an O vacancy with added H near the interface of HfO2/SiO2 on Si(001) (model 2), 1.0 Å into the amorphous SiO2 from interface 1, the upper (001) face of Si against SiO2; HISS (remark: one site in one model; one charge is only metastable; the same calculation in HSE06 missed its lab check); 0/-1 trap level above the silicon valence band edge: 1.64 eV
H interstitial close to the Si(001)/SiO2 interface, 0.6 Å deep in the amorphous SiO2 measured from interface #1, number of Si bonds 2 for charge +1 e and 1 for charge -1 e; HSE (remark: one site in one model; a metastable level; its rebonding leaves an atom further out short of a bond; this method missed its lab check); 0/-1 trap level above the silicon valence band edge: 0.79 eV; E_c − E(0/-1), Si: 0.33 eV; (0/-1) charge transition level above the a-SiO2 VBM: 4.40 eV; (0/-1) charge transition level below the CBM of amorphous SiO2: 3.07 eV